First-principles data

According to optB88-vdW, cubic AlIn3N4Ti12 in Im-3m, #229 (remark: doubtful: it includes the strain energy of another functional's geometry) has a formation energy per atom of -0.99 eV/atom.
At the r2SCAN+rVV10 level, an atomically thin sheet of r-boron nitride (thickness of 4 layers) shows a me* of 0.47 m₀.